First-principles data

ordered Zr0.25Ti0.75S2 in No. 166
functional: SCAN
remark: doubtful: it includes the strain energy of another functional's geometry
ΔE_mix vs. Fd-3m TiS2 and Fd-3m ZrS2: 10.03 meV atom⁻¹